First-principles data

MACE-MPA-0 (machine-learned potential) predicts that orthorhombic AuMg$_{2}$Eu (space group Cmcm) has a G$_{H}$ of 20.06 GPa, a Young's modulus E in the Hill approximation of 51.81 GPa, a Poisson's ratio (Voigt–Reuss–Hill average) of 0.292, a longitudinal wave velocity of the polycrystalline aggregate of 3.217 km/s, a v$_{t}$ (polycrystal) of 1.745 km/s and a θ$_{D}$^el of 198.1 K. r2SCAN meta-GGA predicts that rhombohedral ScRbTe$_{2}$ (space group R$\bar{3}$m) has a volumetric mass density of 4.652 g cm⁻³, a ⟨d$_{NN}$⟩ of 3.137 angstrom, a lattice constant a of 4.338 angstrom, a lattice parameter c of 25.34 angstrom and a mean Rb-site bond distance (CN = 6) of 3.623 angstrom. DFT (PBEsol) predicts that cubic NbAlBa$_{2}$O$_{6}$ (space group Fm$\bar{3}$m) has a Poisson's ratio (Voigt–Reuss–Hill average) of 0.252, a longitudinal wave velocity of the polycrystalline aggregate of 6.932 km/s, a v$_{t}$ (polycrystal) of 3.994 km/s and a θ$_{D}$^el of 567.7 K. r2SCAN meta-GGA predicts that InWN3 (space group R3c) has an E$_{f}$ of -0.2 eV per atom. HSE06 hybrid DFT gives tetragonal AuPt$_{2}$Mg$_{3}$ (space group P4/mmm) an electronic DOS in a window of about ±0.2 eV centered on the Fermi energy of 0.211 states/eV per atom. HSE06 hybrid DFT gives orthorhombic In$_{3}$Zn$_{3}$Co$_{3}$Zr$_{2}$Hf (space group Imm2) a theoretical band gap E$_{g}$ of 0.2 eV. EAM (force field) gives L12 CoNi$_{3}$ (space group Pm$\bar{3}$m) a mean atomic volume of 11 Å³ per atom. CAM-B3LYP gives PbGaAlS4 (space group P4/nbm) a theoretical band gap E$_{g}$ of 5.3 eV. DFT-LDA gives monoclinic PS$_{2}$ (space group C2/m) (remark: without LO-TO splitting) a top zone-centre optical mode of 487 cm-1. MACE-MPA-0 (machine-learned potential) gives Sr2Cu (space group Pnnm) (on the lattice of Sr2Au) a minimum optical phonon frequency ω$_{min}$ at the Γ point (imaginary modes negative) of 39.06 cm-1. DFT (PBEsol) predicts that Fe8Al (space group I4/mmm) has a v$_{t}$ (polycrystal) of 3.668 km/s and a θ$_{D}$^el of 547.5 K. HSE06 hybrid DFT gives trigonal Zn$_{3}$Se$_{2}$Te (space group P3m1) an electron effective mass m* of 0.13 m_e. DFT (PBEsol) gives ZrTiSn (space group P4/nmm) a minimum optical phonon frequency ω$_{min}$ at the Γ point (imaginary modes negative) of 83.81 cm-1, a phonon-limited basal-plane resistivity at 300 K of 30.24 uOhm cm, a ρ$_{c}$ (phonon-limited, 300 K) of 122.5 uOhm cm, an electron-phonon interaction constant lambda of 0.390 and a mean free path of electrons at 300 K of 3.575 nm. OFR2 gives tetragonal ordered K$_{0.5}$Rb$_{0.5}$Au (space group P4/mmm) an E$_{f}$ of -0.2 eV per atom. PET-OMAD-S+D3(BJ) (machine-learned potential) gives trigonal Na$_{2}$KCsTe$_{2}$ (space group P$\bar{3}$m1) a G$_{H}$ of 13.49 GPa, a Young's modulus E in the Hill approximation of 32.54 GPa, an elastic stiffness constant C$_{11}$ of 45.15 GPa, an elastic stiffness constant C$_{12}$ of 12.55 GPa, an elastic stiffness constant C$_{13}$ of 10.12 GPa and an elastic stiffness constant C$_{33}$ of 21.51 GPa. RPA@r²SCAN predicts that TaReS3Te (space group P3m1) has an E$_{f}$ of -0.7 eV per atom.